Calculations on Co2 Ga1 Sc3 (P4/mmm, No. 123) with HSE03 (remark: doubtful) yield a spin polarization near the Fermi level of 26.79 %.
With HSE06 hybrid DFT, we obtain for Cu1 Ge1 La2 (Fm-3m, No. 225) a K0 of 60 GPa.
With PET-OMat-S (machine-learned potential), we obtain for Ga1 N1 Ti2 (R-3m, No. 166) a G_Hill of 83.51 GPa, a Young's modulus E in the Hill approximation of 209.3 GPa, a C11 of 259.8 GPa, a C12 of 70.33 GPa, a C13 of 84.11 GPa and a C33 of 277.6 GPa.
Calculations on Ca4 S1 Se7 Sn2 (Pm, No. 6) with SevenNet-0 (machine-learned potential) yield an isotropic aggregate VS of 1.923 km/s and a Debye temperature from elastic wave velocities of 214.2 K.
With DFT-LDA, we obtain for Hg2 Pb2 Te7 Zn3 (R3m, No. 160) a calculated electronic band gap of 0.69 eV.
Calculations on Li2 S2 Sc1 Se2 Y1 (P2/m, No. 10) with BLYP yield an alloy formation enthalpy from the P2/m parent compounds Li2YScSe4 and Li2YScS4 of 2.111 meV atom⁻¹.
With DFT (PBEsol), we obtain for ordered Cd0.2Zn0.8S (R3m, No. 160) (on the lattice of CdZn4Se5) (remark: without LO-TO splitting) a highest optical phonon frequency at Γ of 283 1/cm.
Calculations on O4 Sn1 Zr1 (Cmmm, No. 65) with RPA@r2SCAN yield a ΔHf of -2.77 eV/atom.
With HSE06 hybrid DFT, we obtain for Cs1 F5 Sr2 (I4/mmm, No. 139) a calculated minimum direct band gap of 7.923 eV.
Calculations on F6 Nb1 V1 (I4/mmm, No. 139) with CHGNet 0.3.0 (machine-learned potential) yield a volume per atom of 17.1 Å3/atom.
Calculations on Ba1 Cu2 O3 (Cmmm, No. 65) with MACE-MPA-0 (machine-learned potential) yield an ω_max(Γ) of the simulation cell of 555.1 1/cm.
With SG4, we obtain for Cs1 Na1 Nb2 O6 (Pm, No. 6) a calculated electronic band gap of 1.73 eV.